TiN(111) having a complete layer of O at the next N positions with H on one O in three, as against amorphous SiO2 with 4.1 OH/nm², initial uptake of (cyclopentadienyl)tris(dimethylamido)hafnium with no inhibitor, precursor at 10 Pa
functional: transition-state theory on r²SCAN+rVV10 (no better than guessing on published processes)
remark: this method missed its lab check on sticking probabilities; first steps on ideal surfaces, not a film's selectivity; one patch of a glass that a learned potential made; the slab has a lower form; this approach missed its lab check on selectivity; uptake on oxidised TiN may be too high
decimal log of the ratio of uptake rates on oxidized TiN and on SiO2 at 150 °C: 0.0
decimal log of the ratio of uptake rates on oxidized TiN and on SiO2 at 250 °C: 0.0
decimal log of the ratio of uptake rates on oxidized TiN and on SiO2 at 350 °C: 0.0